formula, functional, dNN(Ta) at the step foot [Å], q_Bader at the step foot [e], Hirshfeld local magnetic moment magnitude at the bottom of the step [μ_B]
isolated Bi adatom at a close-packed step edge of Ta(110), DFT-PBEsol, 2.94, -0.51, 0.00